DFT results

Crystal, Symmetry, Case, Method, Result
Ga3N2P, R32, -, r2SCAN meta-GGA, harmonic average of the effective mass of holes over crystal directions 2.059 m0
NbNi₇, Fm-3m, -, PBEsol+DMFT, calculated bandgap 0.00 eV
Tl₂AsBi, I-42d, keeping the In₂AsBi lattice, r2SCAN meta-GGA, calculated bandgap 0.00 eV
Rh₂Cu₄Al, C2/m, -, DFT (PBEsol), DOS within ~0.2 eV of E_F 0.407 states/eV per atom